Computed values

When HfSn2SSe5 in P3m1 (+1.5% uniaxial deformation along [1-100], cell otherwise fixed) is calculated with r²SCAN+D3(BJ), the average electron effective mass is 0.42 m_e. We ran vdW-DF2 on PbTiAs2O8 in C2/m (+1.5% biaxial strain in the (010) plane) and found that its average electron effective mass is 1.19 m_e.